crystal	system	method	remark	lower limit of log10 of the uptake rate on TiN(100) over that on SiO2 (150 °C)	lower limit of log10 of the uptake rate on TiN(100) over that on SiO2 (250 °C)	lower limit of log10 of the uptake rate on TiN(100) over that on SiO2 (350 °C)	upper limit of log10 of the uptake rate on TiN(100) over that on SiO2 (150 °C)	upper limit of log10 of the uptake rate on TiN(100) over that on SiO2 (250 °C)	upper limit of log10 of the uptake rate on TiN(100) over that on SiO2 (350 °C)
bare TiN(100) versus amorphous SiO2 with 4.1 OH per nm²	initial uptake of bis(ethylbenzene)molybdenum after the inhibitor pyridine (100 Pa; a full layer wherever it stays), precursor at 10 Pa	transition-state theory on rev-vdW-DF2//r²SCAN+rVV10 (no better than guessing on published processes)	this method missed its lab check on sticking probabilities; first steps on ideal surfaces, not a film's selectivity; one patch of a glass that a learned potential made; the limits are for a further step that takes 1 s or no time; the slab has a lower form; this approach missed its lab check on selectivity; uptake on SiO2 is rough; uptake on TiN(100) is rough	-23.0	-18.6	-15.6	-20.7	-14.1	-9.6